PBEsol+DMFT predicts that LaNbSi3 (P63/mmc) has a max. long-lived d moment (PM state) of 0.165 μ_B, a highest instantaneous on-site magnetic moment of the d electrons of 1.734 μ_B and an effective mass enhancement of 1.065. MACE-MPA-0 (machine-learned potential) gives Hf3ZrV2N6 (P-6m2) (remark: without LO-TO splitting) a highest phonon wavenumber at q = 0 (without LO–TO splitting) of 566 1/cm.